Mg7Mn5V4O16 [P4mm] was studied in r2SCAN+U, where its calculated band gap equals 1.54 eV.
Within r2SCAN+rVV10, PO2 [Cm] is found to have a calculated band gap of 5.15 eV.
Bi2SbTe5 [R3m] was studied in r2SCAN+rVV10, where its calculated band gap equals 0.00 eV.
Within HSE06 hybrid DFT, Ga2ZnS4 [Fd-3m] is found to have a calculated band gap of 2.28 eV.
Within r2SCAN meta-GGA, YPaZr2O8 [I-4] is found to have a calculated band gap of 3.77 eV.
BeLi2C3 [Pmma] was studied in r2SCAN meta-GGA, where its calculated band gap equals 0.00 eV.
MgV2O5 [Cmcm] was studied in r2SCAN meta-GGA, where its calculated band gap equals 1.66 eV.
Within HSE06 with spin-orbit coupling, Pb2AsI [R-3m] is found to have a calculated band gap of 0.00 eV.
Zr5B4 [Pnma] was studied in r2SCAN meta-GGA, where its calculated band gap equals 0.00 eV.
Within HSE06 hybrid DFT, Ru2Gd5O12 [C2/m] is found to have a calculated band gap of 2.11 eV.
Within r2SCAN meta-GGA, Ni2Co6B [P4/mmm] is found to have a calculated band gap of 0.00 eV.
Ni2O5S [I4_1/amd] was studied in HSE06 hybrid DFT, where its calculated band gap equals 4.14 eV.
Within r2SCAN meta-GGA, MoNbTi2 [Fm-3m] is found to have a calculated band gap of 0.00 eV.
Within HSE06 hybrid DFT, Ta2BeO6 [P321] is found to have a calculated band gap of 4.98 eV.
Within r2SCAN+rVV10, MoCuS2 [P1] is found to have a calculated band gap of 0.83 eV.
Within HSE06 hybrid DFT, K3MnGa2O10H4 [Cm] is found to have a calculated band gap of 1.53 eV.